First-principles data

Compound, Space group, System, Theory, Result
Rb3CsC4N4, "Fmm2, No. 42", -, PBEsol, formation energy -0.2 eV per atom
MoHfTe4, "P2, No. 3", -, PBEsol+DMFT, calculated band gap 0.0 eV
ZnSbAs, "P3m1, No. 156", fixed HgSbAs cell, rev-vdW-DF2, density of states within about 0.2 eV of the Fermi level 0.351 states/eV per atom; mean Fermi velocity 7.182 10⁵ m/s
Al2Mg2S3Te2, "P-3m1, No. 164", under 4.5 GPa pressure, HSE06+D3, calculated band gap 2.7 eV